DFT results

We ran PBE+D3(BJ) on NbW3S7Se [Pm] (-1% biaxial strain in the (001) plane) and found that its distance from tungsten to the furthest atom in its first coordination sphere is 2.534 Å and its strain along the (001) plane normal is 0.289 %.
When unstrained BaTiO3 (Pm-3m) is measured, the band gap is 3.41 eV (thermal gap from high-temperature equilibrium conductivity (above 600 C), conductivity minimum vs PO2). We ran GW (G0W0 from PBE) on cubic BaTiO3 [Pm-3m] (on the lattice of PbTiO3) and found that its calculated band gap Eg is 3.13 eV.
When ordered MoS1.5Se0.5 [P-3m1] (20% unlike-species pairs, P-3m1 ordering) is calculated with MACE-MPA-0+D3(BJ) (machine-learned potential), the atomic volume is 18.3 Å3/atom.
When GaInSc2O6 [P-3m1] (+1.5% uniaxial deformation along [11-20]) is calculated with PBE, the directionally averaged hole effective mass (harmonic mean) is 0.675 m₀, the ΔE vs. the undeformed cell is 0.484 meV per atom and the uniaxial stress (+ tensile, − compressive) is 0.866 GPa.